Calculated properties

When electron-impact ion-pair formation from gas-phase WCl₅(SH) yielding WCl₅⁺ and SH⁻ is calculated with CCSD(T)//ωB97X-D3(BJ) (remark: not checked against measurements; some of this molecule's thresholds have a large triples correction), the thermochemical threshold Eth(0 K) is 7.79 eV. We ran B2GP-PLYP-D3(BJ)//ωB97X-D3(BJ) on the gas-phase dissociative electron attachment e⁻ + NbPhF4 → NbF4 + Ph⁻ (remark: not checked against measurements) and found that its thermochemical threshold Eth(0 K) is 1.92 eV.